| formula | space group | system | observed | method | remark | calculated band gap [eV] |
|---|---|---|---|---|---|---|
| Ir3Te2 | R32 | on the lattice of Pt3Te2 | - | LDA | - | 0.00 |
| Pb4SO3 | P-43m | - | - | HSE06 | - | 0.35 |
| γ-MnS | - | - | - | HSE06 | not the ground state; doubtful | 1.91 |
| Ca4ZnPb2 | R-3m | - | - | HSE06 | - | 0.00 |
| Ba2Zn2GeSn | P-6m2 | +1.5% uniaxial strain along [0001] | - | PBEsol | - | 0.00 |
| Sc2YAlN4 | Cm | - | - | HLE17 | - | 0.78 |
| Se2S | P21 | -3.6% biaxial strain in the (001) plane | - | HSE06+D3 | - | 2.43 |
| SiI3 | R-3 | - | - | rev-vdW-DF2 | - | 2.55 |
| Cr3C2 | Cmcm | +1% biaxial strain in the (001) plane | unstrained Cr3C2 (Pnma): band gap 0 eV (metallic, no gap) | HSE12 | - | 0.00 |
| Au2NiSn | R3m | +5.4% shear strain between [1-100] and [0001] | - | r2SCAN+SOC | - | 0.00 |
| C28H14O6 | P21/c | at 4 GPa | - | MVS | - | 0.63 |
| W3MoO12 | I4mm | +2.4% uniaxial strain along [100] | - | PBEsol | - | 0.33 |
| YAgCuSn | F-43m | on the lattice of YAgCuPb | - | rSCAN | - | 0.00 |
| SrSnV2O8 | P-3m1 | - | - | HSEsol | doubtful: the cell's symmetry or starting geometry may have kept it from a lower structure | 4.73 |
| GeBiSbSe4 | - | 2D sheet | - | HSE06 | - | 0.39 |
| ZrCdMg2 | P4/mmm | - | - | HSE12+SOC | - | 0.00 |
| Cu2MnHfS4 | I-42m | -1% biaxial strain in the (010) plane | - | HSE06 | - | 2.71 |
| PbPd6Bi | P4/mmm | - | - | WC | - | 0.00 |
| Ag2SnCl6 | R-3 | -1% biaxial strain in the (0001) plane | - | mTASK | - | 2.91 |
| LiHTe | Pmc21 | +2.25% biaxial strain in the (100) plane, other dimensions held | - | HSE06@PBE | - | 2.83 |
| In2SnS5 | P1 | - | - | r2SCANh | - | 2.53 |
| Ga2BP2As | I-4m2 | on the lattice of Al2BP2As | - | HSE06 | - | 1.23 |
| La2NiZrO6 | R-3 | on the lattice of La2NiTiO6 | - | PBEsol | - | 1.07 |
| Y4AsSb2Se | Cmmm | - | - | HSE06 | - | 0.00 |